First-principles data

InMn3Sb5 [P6/mmm, hexagonal], 121Sb Mössbauer spectrum
functional: r2SCAN meta-GGA
mean isomer shift δ with respect to InSb: -1.88 mm/s

Mn2Sb2O7 (manganese pyroantimonate) [P3121, trigonal], 121Sb Mössbauer spectrum
functional: r2SCAN meta-GGA
mean isomer shift δ with respect to InSb: 8.49 mm/s

ordered La4Sb1.5As1.5 [C2, monoclinic], 121Sb Mössbauer spectrum
functional: r2SCAN+rVV10
mean isomer shift δ with respect to InSb: 1.31 mm/s

Sb4S5Cl2 [Pnma], 121Sb Mössbauer spectrum
functional: r2SCAN+rVV10
mean isomer shift δ with respect to InSb: -5.28 mm/s

HgSb2Se4 [C2/m], 121Sb Mössbauer spectrum
functional: r2SCAN+rVV10
mean isomer shift δ with respect to InSb: -6.52 mm/s

O2S3Sb3 [I4/mmm, tetragonal], 121Sb Mössbauer spectrum
functional: r2SCAN+rVV10
mean isomer shift δ with respect to InSb: -7.79 mm/s

AsCa2Rh4Sb3 [P-4m2, tetragonal], 121Sb Mössbauer spectrum
functional: r2SCAN meta-GGA
mean isomer shift δ with respect to InSb: 1.72 mm/s

AgPdSb4 [P21/c, monoclinic], 121Sb Mössbauer spectrum
functional: r2SCAN meta-GGA
mean isomer shift δ with respect to InSb: -1.73 mm/s